{"formula": "SiBrCH3* → SiCH3* + Br* on Mo(110)", "xc": "RPBE//rev-vdW-DF2", "remark": "not checked against measurements", "Δ_rE for separately adsorbed species [eV]": -1.74}
{"formula": "reaction HI* → H* + I* on Ru(0001) precovered with 1.9 (Cp) per nm²", "case": "supercell area of 1.59 nm²", "xc": "RPBE//rev-vdW-DF2", "remark": "not checked against measurements", "Δ_rE for separately adsorbed species [eV]": -2.25}